Within optB88-vdW//rev-vdW-DF2, the dissociation of adsorbed CH2C(O)CHC(CH)O into adsorbed CH2C(O)CHC(C)O and H on Ru(10-11) (remark: the same calculation in rev-vdW-DF2 missed its lab check) is found to have an activation energy from the adsorbed reactant of 0.49 eV. scission of surface-bound C2H5 into surface-bound CH3 and CH2 on Mo(321) was studied in r2SCAN+rVV10//rev-vdW-DF2 (remark: the same calculation in rev-vdW-DF2 missed its lab check), where its activation energy from the adsorbed reactant equals 1.42 eV. Within RPBE//rev-vdW-DF2, the reaction Ir(acac)(CO)2* → Ir(CH3C(O)CHC(CH2)O)(CO)2* + H* on Al/Ir-terminated IrAl(110) (acac: acetylacetonate) is found to have an activation energy from the adsorbed reactant of 1.39 eV and an E_TS relative to the gas-phase reactant of 0.47 eV. Within RPBE//rev-vdW-DF2, H loss from cyclo[CH2CH2CH2CH2CH2]* to the surface, giving cyclo[CH2CH2CH2CH2CH]* + H*, on Rh(211) (remark: the reactant is unbound in this method, so this means little) is found to have an activation energy from the adsorbed reactant of 0.61 eV. Al(CH3)ClF* dissociation to AlClF* + CH3* on Al3Ta(110)-Al was studied in rev-vdW-DF2 (remark: this method missed its lab check), where its activation energy from the adsorbed reactant equals 0.87 eV and its E_TS relative to the gas-phase reactant equals -1.18 eV. the reaction Mo(N(CH3)2)2* → Mo(CH3NCH2)(N(CH3)2)* + H* on Si-terminated Mo3Si(110) was studied in r2SCAN+rVV10//rev-vdW-DF2 (remark: the same calculation in rev-vdW-DF2 missed its lab check; the barrier may be too low, as DFT didn't follow the whole path), where its activation energy from the adsorbed reactant equals 1.01 eV. Within RPBE//rev-vdW-DF2, the dissociation of adsorbed CH3N(CH2)CH2O into adsorbed CH3N(CH2)CHO and H on Cu(111) is found to have an activation energy from the adsorbed reactant of 0.52 eV. Within r2SCAN+rVV10//rev-vdW-DF2, the decomposition of chemisorbed or physisorbed CH3N(CH3)CH2CH2NCH3 to surface-bound CH3N(CH3)CH2CH2NCH2 and H on Ni/Si-terminated NiSi(111) (remark: the same calculation in rev-vdW-DF2 missed its lab check) is found to have an activation energy from the adsorbed reactant of 0.77 eV. Al(CH3)2Cl(ads) → Al(CH3)2(ads) + Cl(ads) on Al-terminated γ-TiAl(110) was studied in r2SCAN+rVV10//rev-vdW-DF2 (remark: the same calculation in rev-vdW-DF2 missed its lab check; the slab's lower magnetic state isn't used; the top lies below the separated reactants or products), where its activation energy from the adsorbed reactant equals 0.25 eV and its E_TS relative to the gas-phase reactant equals -1.24 eV. the dissociation of adsorbed CH3CH2I into adsorbed C2H5 and I on Co(0001) was studied in rev-vdW-DF2 (remark: this method missed its lab check; the barrier may be too low, as DFT didn't follow the whole path), where its activation energy from the adsorbed reactant equals 0.26 eV and its E_TS relative to the gas-phase reactant equals -0.80 eV. Within rev-vdW-DF2, the reaction Rh(C2H4)2(Cp)* → Rh(cyclo[CCHCHCHCH])(C2H4)2* + H* on Si-terminated MnP-type RhSi(011) (axes b < a < c) (remark: this method missed its lab check) is found to have an activation energy from the adsorbed reactant of 0.64 eV and an E_TS relative to the gas-phase reactant of -0.32 eV. Within r2SCAN+rVV10//rev-vdW-DF2, CH3NH2* dissociation to CH3* + NH2* on CoSi2(111)-Si (remark: the same calculation in rev-vdW-DF2 missed its lab check) is found to have an activation energy from the adsorbed reactant of 1.84 eV and an E_TS relative to the gas-phase reactant of 0.46 eV.